Calculations on a Si dangling bond (backed by two Si and one Ge) with N in place of the Si near the interface of SiO2 on Si0.5Ge0.5(001) strained to Si (in the Si₀.₅Ge₀.₅, 0.8 Å away from interface 2) with HSE06 hybrid DFT (remark: one site in one model; shallow levels aren't counted) yield a stable charge state across the Si₀.₅Ge₀.₅ band gap of 0.00 e.